First-principles data

θ-alumina, Va_O–Va_Al center, charge +2, spin 3/2, on the Al site with 4 O at a mean 1.77 Å and the O site with 3 Al at a mean 1.83 Å, about Cs symmetry, nucleus: Al with 4 O at 1.75 to 1.80 Å, 3.39 Å from the atom with the most spin, mean of 2 alike / DD-PBE0 on HSE06 geometries (remark: the ground state is unsure) / quadrupole coupling eQVzz/h of ²⁷Al -8.61 MHz / net spin on the atom (in its Voronoi cell) -0.004 electrons
substrate-free HfO₂ film 3 cation layers thick, cut parallel to the (111) plane of the monoclinic P21/c crystal, lattice relaxed parallel to the surface, original as-cut areas, both faces bare / r2SCAN+rVV10 (remark: not checked against measurements) / mean bond length in cation layer 1 (counted from the surface, mean of both faces) 2.086 Å / mean bond length in cation layer 2 (counted from the surface, mean of both faces) 2.103 Å
low quartz (silica), point defect Pd_Si, total magnetization (μB): 0 for q = -2, 1 for q = -3 / HISS (remark: a lower electronic state was found; an unsure charge correction; a lower state was found; such values missed their lab check) / vertical photoionization energy (electron release from charge -3) 2.29 eV / vertical emission energy if radiative (hole capture at charge -3) 6.69 eV
gas-phase dissociative ionization e⁻ + In(OMe)2 → In(OMe) + OCH3⁺ (rearranged) + 2 e⁻ / r2SCAN-D4//ωB97X-D3(BJ) (remark: not checked against measurements) / thermochemical threshold energy at 0 K 8.63 eV
4H-silicon carbide, point defect Au_Si, hexagonal Si site, spin moment 2 μB in charge state +1 and 3 μB in charge state 0 / hybrid DFT (HSE06) (remark: such values missed their lab check) / relaxation energy (charge +1, from the geometry of charge 0) 0.22 eV / Huang Rhys factor (charge +1, from the geometry of charge 0) 3.3 / effective phonon energy (charge +1, along the +1/0 configuration coordinate) 53 meV / relaxation energy (charge 0, from the geometry of charge +1) 0.24 eV / Huang Rhys factor (charge 0, from the geometry of charge +1) 3.4 / effective phonon energy (charge 0, along the +1/0 configuration coordinate) 57 meV
wurtzite-structure GaN with 41.7% of its cation sites occupied by Sc, (0001) film, biaxial strain ε = +1%, one quasi-random cation arrangement in a Ga₂₈Sc₂₀N₄₈ cell / DFT-PBEsol (remark: not checked against measurements) / electromechanical coupling kt² 20.4 %
cubic rhenium trioxide / PBEsol + Boltzmann transport with electron-phonon scattering (remark: the same calculation in r2SCAN missed its lab check) / phonon-limited resistivity at 295 K 4.92 μΩ cm / electron mean free path at 295 K, as ρλ over the phonon-limited resistivity 26.3 nm
the reaction cyclo[C(CH2CH3)(O)CHCCHCH]* → cyclo[C(CH2CH3)(O)CCCHCH]* + H* on Rh(211) / r2SCAN+rVV10//rev-vdW-DF2 (remark: the same calculation in rev-vdW-DF2 missed its lab check; the slab's lower magnetic state isn't used) / activation barrier from the adsorbed reactant 0.54 eV
amorphous In-Zn-O with In:Zn = 1:1, Zn atom (with a share of the trapped electrons; neighbours O at 1.95 and 1.96 Å; nearest metal Zn at 2.59 Å; 1.35 Å from the defect) at an O vacancy (charge 0; the missing O was bonded to 1 In and 3 Zn; nearest metals Zn at 1.4 Å, Zn at 1.8 Å, Zn at 1.9 Å, In at 2.3 Å and Zn at 3.0 Å) / DFT (r2SCAN) (remark: such values missed their lab check; a learned potential made the glass) / quadrupole coupling C_Q of ⁶⁷Zn 40.9 MHz / field-gradient asymmetry η 0.16
Sr-deficient perovskite SrHfO₃ with 1 Sr-site vacancy and 1 Sr-site Hf per 8 f.u., lowest arrangement found, stress-free, space group Pmm2, pseudocubic axes a ≤ b ≤ c, single domain at 0 K and fixed strain / DFT (LDA) (remark: not checked against measurements) / permittivity between fields of ±1 MV/cm (along a) 36.3 / polarization induced by 1 MV/cm (along a) 3.12 μC/cm² / energy density stored at 1 MV/cm (along a) 1.56 J/cm³
Si–Si scission by 2 HF(aq) in Si(SiH₃)₂(OH)-SiH₃ (Si cluster model), associative route in 1 M pre-associated etchant with 3 extra explicit solvent waters / r2SCAN-D4/SMD//B3LYP-D4 (remark: this method missed its lab check; in ωB97M-V/SMD it lies below a neighboring minimum, so is no barrier from that side) / Gibbs energy of the third transition state relative to the separated reactants (2 H transfers, 25 °C) 76.9 kJ/mol
one Re atom on free-standing graphene with a divacancy whose 4 rim atoms each carry one H / r2SCAN+rVV10 (remark: not checked against measurements; the highest hop lies on one face, not in the crossing; assumes that the spin changes freely; leaving the opening costs more; a lower state that displaces an atom of the sheet isn't counted) / barrier to pass through the sheet from its deepest site 2.31 eV